r²SCAN+SOC gives the (010) surface of ScZrGa4 in Imm2 (9.8 Å film) a work function φ of 4.3 eV.
r²SCAN+SOC gives the (110) face of orthorhombic palladium telluride (Pd3Te2) in Cmcm (14.8 Å thick film) a work function φ of 4.7 eV.
r²SCAN+rVV10 predicts that the (100) face of monoclinic YIr3 intermetallic in C2/m (12.9 Å thick film) has a work function φ of 4.4 eV.
hybrid DFT (HSE06) predicts that the (11-20) face of rhombohedral TiPd4Al3 intermetallic in R-3m (8.7 Å thick film) has a work function φ of 4.6 eV.